Computed values

We ran r²SCAN on r²SCAN+rVV10 geometries on a Pca2_1 ZrO2 (011) slab in vacuum (4 cation layers) (P along [001], double-sided H2O adsorption (3 per face) with 1 H⁺ removed at P+ and re-adsorbed at P−, all per 38 Å² cell) (remark: not checked against measurements) and found that its surface energy (mean of both faces, relative to the crystal and free H2O at 0 K) is -0.2 J/m2, its energy relative to the bulk monoclinic (P21/c) phase and free H2O at 0 K is -46.9 meV per cation and its energy of the crystal that it was cut from relative to the bulk monoclinic (P21/c) phase is 50.0 meV per cation.
We ran one-shot HSE06 on r²SCAN+rVV10 orbitals and geometries on a free-standing (001) film of 8 cation layers cut from non-polar orthorhombic (Pbcn) Hf0.5Zr0.5O2 (indexed on a 5.0 × 5.7 × 5.2 Å cell, Hf and Zr in alternate planes, bare) (remark: not checked against measurements) and found that its surface energy (mean of both faces) is 1.6 J/m2, its energy relative to the bulk monoclinic (P21/c) phase is 431.5 meV per cation and its energy of the crystal that it was cut from relative to the bulk monoclinic (P21/c) phase is 82.6 meV per cation.